First-principles data

crystal & symmetry & system & functional & remark & result \\
\hline
bixbyite Sc2O3 & - & interstitial Au (Au_i) diffusion, 1- charge state & DFT-HSE06 & In r2SCAN a form with the displaced host atom further from the guest, or the host further rearranged, lies up to 0.8 eV below the lowest compact form & migration barrier for 3D percolation 1.51 eV \\
CuS2 & Pa-3 & (100) surface, ending in S over Cu & DFT-r2SCAN & - & E_surf 0.28 J/m^2 \\
(GaxAl1−x)2O3 (x = 0.896) & R-3c & disordered solid solution & DFT-HSE06 & - & computed band gap 4.87 eV \\
chalcopyrite MgSnSb2 & - & (001) surface, terminated by half a plane of Sb, with MgSn beneath & r2SCAN+rVV10 & - & E_surf 0.66 J/m^2 \\